[r2SCAN] TaTiCN(112̄0) surface [R3m], 9.2 Å film: γ_surf = 3.1 J/m2
[SevenNet-0 (machine-learned potential)] ZnSiO₃(100) surface [C2/m], 17.6 Å film: γ_surf = 1.6 J/m2
[PBEsol] MgZn2Te3 [P-4m2], neutral Zn vacancy (site 1 of 2), 24-atom cell (remark: doubtful): cell spin magnetic moment = 0.151 μ_B, highest spin magnetic moment among all atomic sites = 0.037 μ_B
[SevenNet-l3i5 (machine-learned potential)] ZrHf₃O₈ [Amm2], neutral O vacancy defect (VO) (site 6 of 6), 24-atom cell, from the pure elements: defect formation enthalpy ΔH_f = 6.3 eV
[PBEsol] IrZr₂(101) surface [I4/mcm], 6.4 Å film: γ_surf = 2.0 J/m2
[rSCAN] In₂CS(112̄0) surface [P3m1], 3.8 Å film: calculated band-gap energy = 1.3 eV
[PBE] Ta₃GeSi₅(001) surface [C2], 19.9 Å film: density of states within about 0.2 eV of the Fermi energy = 0.540 states/eV per atom
[vdW-DF-C09] Au₂BrI [Amm2]: density of states within about 0.4 eV of the Fermi energy = 0.182 states/eV per atom
[PBEsol] NbTaCN [Pm], Bi dopant on a Nb site (BiNb) (site 3 of 3), 1 in 6: density of states within about 0.4 eV of the Fermi energy = 0.348 states/eV per atom
[r2SCAN+D3(BJ)] Si₂CSn [I4̄2d]: mean atomic volume = 17 A^3/atom
[LDA] Hf₃Si₂(100) surface [P4/mbm], 14.0 Å film: electron work function = 4.1 eV
[SevenNet-l3i5 (machine-learned potential)] BaSrCu4O4 [I-4m2]: enthalpy of formation = -1.4 eV per atom
[r2SCAN] W3VS8 [Pmm2], neutral V-on-W antisite (site 2 of 3), 24-atom cell, from the pure elements (remark: doubtful: it includes the strain energy of another functional's geometry): defect formation enthalpy ΔH_f = -0.2 eV
[SCAN] ZrPtSi [F-43m]: calculated band-gap energy = 1.7 eV
[LDA] Sn₂Sb₂Se₂Te₃ [Cm]: mean atomic volume = 30 A^3/atom
[LDA] MoWC₂S₂ [Cm]: density of states within about 0.2 eV of the Fermi energy = 0.362 states/eV per atom
[HSE06] MoS₂, Nb dopant on a Mo site (NbMo) in a sheet, 1 in 12: calculated largest gap near E_F = 1.463 eV, calculated E_LUMO − E_HOMO = 0.341 eV, highest spin magnetic moment among all atomic sites = 0.099 μ_B
[r2SCAN+rVV10] AlCo₂Fe₃ [P4/mmm]: density of states within about 0.4 eV of the Fermi energy = 0.631 states/eV per atom, spin polarisation near the Fermi level = -56.49 %, highest spin magnetic moment among all atomic sites = 2.950 μ_B
[MACE-MPA-0 (machine-learned potential)] Si₄Ge₃C [P4̄3m], neutral interstitial O (Oᵢ), 32-atom cell, from the pure elements (remark: doubtful): defect formation enthalpy ΔH_f = -1.5 eV
[PBE+D3(BJ)] LaTbTe₆ [Amm2], nanosheet, 1 layer (remark: not the ground state): highest spin magnetic moment among all atomic sites = 5.849 μ_B
[r2SCAN+D3(BJ)-ATM] Hg₃Zn₃S₄Se₂ [P1]: mean atomic volume = 23 A^3/atom
[PBE] ZnCdMgTe₃ [P3m1], neutral Cd antisite on the Te site (CdTe) (next to 3 Mg and 1 Zn), 24-atom cell, from the pure elements: defect formation enthalpy ΔH_f = 3.7 eV
[LDA] epsilon-FeSi [P213], (001) surface, 8.8 Å film (remark: doubtful: it includes the strain energy of another functional's geometry): γ_surf = 2.8 J/m2
[PBEsol] Zn₂SSe [P4̄m2], neutral Zn vacancy defect (VZn), 32-atom cell: average outward displacement of the defect's nearest neighbors = -0.122 Å, maximum host-atom displacement Δr_max = 0.207 Å